At the rVV10 level, ordered TiS₁.₅Se₀.₅ in C2/m, #12 shows a formation energy of -1.36 eV/atom.